Task: estimate the HSE06 result for the (100) surface of Cd3Hg2S3Se2 in C2 (14.1 Å film).
Answer: surface energy 0.51 J/m²